Task: estimate the PET-OMAD-S (machine-learned potential) result for B_C in Ta₄ZnC₂P (#187) (1/8 substitution).
Answer: ΔE_sub 0.05 eV

Task: estimate the r²SCAN result for In_Ge (site 4 of 12) in SnGe₆Si (#8) (1/36 substitution).
Answer: ΔE_sub 0.39 eV

Task: estimate the PET-MAD-S 1.6 (machine-learned potential) result for Ge_W in D019 WIr₃ (1/6 substitution).
Answer: ΔE_sub 1.27 eV

Q: What does r²SCAN give for Zr_Ta in Ti₃TaRu₂ (#123) (1/4 substitution)?
A: The ΔE_sub is 0.15 eV.